Simulation summary

r2SCAN+rVV10 predicts that a single Ga adatom on bare tetragonal W2N(001), of the β-Mo2N type (remark: this method missed its lab check on barriers; the slab's magnetism may be an artefact; the surface is metastable, as it has a lower form) has a hopping diffusion barrier in the easiest direction of 1.011 eV.

DFT-LDA gives polar o-Hf<sub>0.25</sub>Zr<sub>0.75</sub>O<sub>2</sub> with 3.12% of the cations replaced by Ba and 1.56% of the O sites left vacant as compensation (zero pressure, one Zr<sub>24</sub>Hf<sub>7</sub>BaO<sub>63</sub> SQS) (remark: not checked against measurements) a lattice constant a of 5.225 Å, a lattice constant b of 5.008 Å and a lattice constant c of 5.049 Å.